Pd transport along the Σ9 (221) symmetric [1-10]-tilt grain boundary in face-centered cubic Au by RPBE (remark: the same calculation in r2SCAN missed its lab check; may depend on the cell's width) => Pd interstitial(cy) migration barrier along [1-10] 0.52 eV, Pd interstitial(cy) migration barrier along [11-4] 0.55 eV